First-principles data

| Compound | Symmetry | System | Theory | Remark | Result |
|---|---|---|---|---|---|
| SrF₂ surface with (111) orientation | - | reaction Sr(CH3)* + F* → Sr vacancy + SrF(CH3)(g) at a top Sr atom (originally bonded to 7 F), cell area 1.29 nm² | HSE06-D3(BJ)//r2SCAN+rVV10 | not checked against measurements | etch product desorption energy 6.27 eV |
| gas-phase dissociative electron attachment e⁻ + 1-C4F8 → CF2CFCF2CF2⁻ + F | - | parent molecule: octafluoro-1-butene | PBE0-D3(BJ)//ωB97X-D3(BJ) | not checked against measurements | minimum energy thermochemically required for the reaction at 0 K 3.47 eV |
| amorphous Al₂O₃ with a surface OH density of 7.2 nm⁻² | - | Cl atom (bonded to Si) of intact adsorbed Si(nPr)Cl3, surface coverage 0.90 nm⁻² | r2SCAN ΔSCF on r2SCAN+rVV10 geometries | not checked against measurements; one small patch, and a learned potential made the glass; the surface is metastable, as it has a lower form; at best metastable, as a reacted form is lower; a bond of the surface opens | core-level Cl 2p3/2 binding-energy shift (relative to Cl bonded to Si in gaseous Si(nPr)Cl3) -1.26 eV; initial-state part of the Cl 2p3/2 shift (relative to Cl bonded to Si in gaseous Si(nPr)Cl3) -0.37 eV; final-state (screening) part of the Cl 2p3/2 shift (relative to Cl bonded to Si in gaseous Si(nPr)Cl3) -0.89 eV |
| isolated Br⁰–In⁰ atom pair | - | lowest potential curve found, separated-atom asymptote set to zero | scalar-relativistic ωB97M-V | not checked against measurements | V(r = 2.2 Å) -3.248 eV |
| the reaction Ru(Me-amd)2* → Ru(CH3NC(CH2)NCH3)(Me-amd)* + H* on Ru(10-11) | - | Me-amd: N,N'-dimethylacetamidinate | harmonic transition-state theory on rev-vdW-DF2 | this method missed its lab check on barriers | log10(k1/s⁻¹), forward step, T = 200 °C 11.5; log10(k1/s⁻¹), forward step, T = 300 °C 11.7; log10(k1/s⁻¹), forward step, T = 400 °C 11.9; log10 of the site-normalized backward rate constant in s⁻¹ at unit coverages, 300 °C 6.8 |
| amorphous oxide of In and Zn in the atomic ratio 1:1 | - | Zn atom (neighbours O at 1.91, 1.96, 1.97 and 2.04 Å; nearest metal In at 2.91 Å; 3.96 Å from the defect) at interstitial H (charge +1; as a hydroxyl; nearest metals In at 2.3 Å, Zn at 2.5 Å, In at 2.6 Å, In at 2.6 Å and In at 2.9 Å) | HSE06 on r2SCAN geometries | such values missed their lab check; a learned potential made the glass | ⁶⁷Zn quadrupolar coupling constant C_Q 14.2 MHz; ηQ 0.42 |
| Pca2₁ ZrO₂ with Gd on 3.12% and Nb on 3.12% of the cation sites | - | 0 GPa, Zr₃₀GdNbO₆₄ quasirandom supercell, single configuration, single domain, 1-axis on the long axis, 3-axis on the polarization vector as defined from cubic fluorite | GGA-PBEsol | not checked against measurements | piezoelectric constant e33 -1.62 C/m2; piezoelectric constant e31 -1.73 C/m2; piezoelectric constant e32 -1.84 C/m2; piezoelectric constant e15 -0.27 C/m2; piezoelectric constant e24 0.81 C/m2 |
| Ta(NH₂)Cl(ads) → TaCl(ads) + NH₂(ads) on ε-TaN(10-11) (N termination) | - | - | harmonic transition-state theory on rev-vdW-DF2 | this method missed its lab check on barriers | log10(k1/s⁻¹), forward step, T = 200 °C 5.7; log10(k1/s⁻¹), forward step, T = 300 °C 7.0; log10(k1/s⁻¹), forward step, T = 400 °C 7.9; log10 of the site-normalized backward rate constant in s⁻¹ at unit coverages, 300 °C 6.4 |
| (2×1)-O/Mo(110) with 1/2 ML of O at 3-fold sites | - | reaction H2 → H* + H* (on the surface's metal atoms), supercell area 1.12 nm², p_gas = 10 Pa | transition-state theory on optB88-vdW//r2SCAN+rVV10 | r2SCAN+rVV10 missed its lab check on barriers; assumes that the H is carried off | log10 of the net rate per site in s⁻¹ at 150 °C, ignoring competing reactions 1.7; log10 of the net rate per site in s⁻¹ at 250 °C, ignoring competing reactions 1.9; log10 of the net rate per site in s⁻¹ at 350 °C, ignoring competing reactions 2.0; log10 of the net rate per site in s⁻¹ at 450 °C, ignoring competing reactions 2.1 |
| the transition state of the gas-phase reaction HCl + Si(NH2)(OSiH3)3 → NH3 + SiCl(OSiH3)3 | - | singlet path; second reactant: a molecular model of an amino group on oxide; surface modeled: silicon oxynitride | ωB97X-D3(BJ) | - | forming Si–Cl bond length 2.67 Å; MBO of the forming Si–Cl bond 0.41 |
| amorphous InGaZnO4 | - | Zn atom (bonded to 4 O; 2.67 Å from the defect) at an O vacancy holding two H (charge +2; as one H on metal and a hydroxyl; the missing O was bonded to 3 In and 1 Zn; nearest metals In at 2.0 Å, In at 2.3 Å, In at 2.4 Å, Zn at 2.4 Å and Zn at 3.0 Å) | HSE06 on r2SCAN geometries | such values missed their lab check; a learned potential made the glass; the sign means little, as η is near 1 | ⁶⁷Zn quadrupolar coupling constant C_Q 15.6 MHz |
| (111) surface of iridium carrying 1.0 Cl per nm² on the terrace | - | etch step *IrCl3 + *Cl → IrCl4(g) (the Ir is an adatom, and takes Cl from the terrace), cell area 1.02 nm² | r2SCAN+rVV10 | not checked against measurements; the open-shell product is less sure | energy of reaction with the products at infinite separation 5.09 eV; desorption energy (E_des) of the gas-phase product 5.18 eV |
| grain boundary diffusion of C along the Σ3(111)[1-10] symmetric tilt boundary of fcc Rh | - | - | GGA-PBEsol | the same calculation in r2SCAN missed its lab check | activation enthalpy of diffusion in the [1-10] direction, including any defect formation enthalpy 1.58 eV; activation enthalpy of diffusion in the [11-2] direction, including any defect formation enthalpy 1.58 eV; activation energy in the easiest direction minus the bulk value -0.24 eV; difference between grain-boundary and bulk activation energies plus segregation energy (lowest-barrier direction) -0.24 eV |
| NH₂/NH-bearing a-Si₃N₄ + 1.7 HF(ads)/nm² in a rearranged geometry | - | cell area 1.16 nm² | r2SCAN+rVV10 | a rebuilt layer, which a real surface needn't reach; one patch of a glass that a learned potential made | average Bader charge, before surface modification, on surface Si atoms that receive 1 added F 3.21 e; mean Bader charge of surface Si bonded to 1 added F, after modification 3.26 e; mean Si–N back-bond length before modification, for back bonds that stay intact, surface Si bonded to 1 of the added F 1.707 Å; ⟨d(Si–N)⟩ of the intact back bonds after modification for surface Si bonded to 1 of the added F atoms 1.709 Å |
| β-AgLi | Pm-3m | - | r2SCAN + spin-orbit coupling | not checked against measurements | EPC constant λ 0.430; transport EPC constant λtr 0.426; ωln (log-averaged phonon frequency) 8.00 meV |
| ferroelectric LiNbO3 | R3c | Sb on Li's site | r2SCAN with HSE06 band edges | a further charge may be stable | highest stable charge q 4 e; lowest stable net charge 2 e |
| α-cristobalite SiO₂(101) surface with a single-silanol density of 4.9 nm⁻² | - | MoOCl4 adsorbed, supercell area of 1.63 nm² | optB88-vdW//r2SCAN+rVV10 | not checked against measurements | molecular adsorption energy (negative if bound) -0.99 eV |
| ligand-transfer intermediate in the gas-phase reaction HfF₄ + AlH(CH₃)₂ → HfHF₃ + Al(CH₃)₂F | - | in the singlet state, with the new bonds and those yet to be cleaved | ωB97X-D3(BJ) | - | scissile Hf–F bond distance 2.12 Å; Mayer bond order of the reaction's scissile Hf–F bond 0.45; scissile Al–H bond distance 1.74 Å; Mayer bond order of the reaction's scissile Al–H bond 0.41; r_Hf–H (bond formed during the reaction) 1.99 Å; bond order (Mayer) of the Hf–H bond formed on going from reactants to products 0.54 |
| RuO₃ surface species on a RuAl(100) slab with aluminum termination | - | - | detailed balance with unit sticking on optB88-vdW//rev-vdW-DF2 | the same calculation in rev-vdW-DF2 missed its lab check on binding energies | desorption rate constant at 200 °C, log10(k/s⁻¹) -52.8; desorption rate constant at 300 °C, log10(k/s⁻¹) -40.4; desorption rate constant at 400 °C, log10(k/s⁻¹) -31.7 |
| H-terminated Ge(001)-(2×1) except at the reaction site | - | reaction AsH3(g) → AsH2* + H* (dissociative adsorption) at the two atoms of one dimer (bare Ge and bare Ge), surface supercell of 2.56 nm² | transition-state theory on r2SCAN+rVV10 | this method missed its lab check on barriers | log10 of the number of barrier crossings per second per free site from the gas at 1 Torr, 300 °C 3.1; log10 of the number of barrier crossings per second per free site from the gas at 1 Torr, 400 °C 3.0; log10 of the number of barrier crossings per second per free site from the gas at 1 Torr, 500 °C 3.0; log10[k(300 °C)/s⁻¹], starting from the adsorbed state 7.5; log10[k(400 °C)/s⁻¹], starting from the adsorbed state 8.3; log10[k(500 °C)/s⁻¹], starting from the adsorbed state 8.8 |
| the reaction W(OH)* → WO* + H* on Si-terminated tetragonal WSi2(112) | - | - | r2SCAN+rVV10//rev-vdW-DF2 | the same calculation in rev-vdW-DF2 missed its lab check; the barrier may be too low, as DFT didn't follow the whole path | activation energy from the adsorbed reactant 1.34 eV |
| hafnium orthosilicate | I4₁/amd | P substitutional on Hf (P_Hf) | DD-RSH-CAM | this method missed its lab check | (+/-) charge transition level above the VBM 3.85 eV; (+/-) charge transition level below the CBM 5.02 eV; (-/2-) charge transition level above the VBM 7.44 eV; (-/2-) charge transition level below the CBM 1.42 eV; (2-/3-) charge transition level above the VBM 7.71 eV; (2-/3-) charge transition level below the CBM 1.15 eV |
| the reaction CH3CH2CHC* → CH3CHCHC* + H* on Al-terminated θ-CuAl2(001) | - | - | RPBE//rev-vdW-DF2 | - | activation energy from the adsorbed reactant 0.90 eV |
| isolated B⁰–Ag⁰ atom pair | - | energetically lowest electronic state obtained | scalar-relativistic r2SCAN | - | energy of the highest occupied orbital at an internuclear distance of 0.125 Å -6.01 eV; energy of the highest occupied orbital at an internuclear distance of 0.15 Å -6.03 eV; energy of the highest occupied orbital at an internuclear distance of 0.2 Å -5.28 eV; energy of the highest occupied orbital at an internuclear distance of 0.25 Å -4.46 eV; energy of the highest occupied orbital at an internuclear distance of 0.3 Å -4.57 eV; energy of the highest occupied orbital at an internuclear distance of 0.35 Å -4.74 eV |